Simulation summary

Crystal	Functional	Remark	Calculated band-gap energy [eV]	lab value
A-type neodymium sesquioxide	DFT-HSE06	4f levels left out	5.26	band gap = 4.8 eV